Crystal, Symmetry, System, Theory, Remark, Isotropic hyperfine coupling constant of ¹⁰⁷Ag [MHz], ¹⁰⁷Ag dipolar hyperfine coupling T (A_∥ = a_iso + 2T) [MHz]
ZnO, -, "pair made of silver replacing zinc and fluorine replacing oxygen, charge +1, spin 1/2, about Cs symmetry, nucleus: Ag with 3 O at 2.05 to 2.14 Å, part of the defect and with the most spin", PBEsol on HSE06 geometries, "transition-metal guests' couplings missed their lab check; the orbital term is left out, and may be large", 0.53, 21.0
tetragonal SrTiO3, I4/mcm, "silver replacing titanium, charge -2, spin 1/2, about Ci symmetry, nucleus: Ag with 6 O at 2.07 to 2.24 Å, part of the defect and with the most spin", DD-PBE0 on HSE06 geometries, "transition-metal guests' couplings missed their lab check; some of the distortion may be the host's own; the orbital term is left out, and may be large", 79.2, -32.8